According to r2SCAN, Ni2PdPt3 in P4/mmm has a modulus of the Ni atomic spin moment with SO coupling of 1.01 μB, a modulus of the Pd atomic spin moment with SO coupling of 0.24 μB, a modulus of the Pt atomic spin moment with SO coupling of 0.37 μB and a net spin magnetic moment including spin–orbit interaction of 3.19 μB per formula unit.

According to r2SCAN, Au3SbS3 in R3c has a ΔE_f of -0.18 eV per atom.

At the HSE06 level, Tl2ReOCl5 in I4mm shows a calculated direct gap E_g^dir of 2.30 eV, a calculated electronic band gap E_g with SOC included of 1.87 eV and a calculated direct band gap with SOC of 2.33 eV.

According to r²SCAN shifted to the HSE06 gap, BaCu2(PO4)2 in P-1 has a n (λ = 589 nm, E at 32° to a) of 1.69, a n (λ = 589 nm, E at 34° to c) of 1.70 and a real part of the refractive index at 589 nm with the electric field 59° off the b axis of 1.74.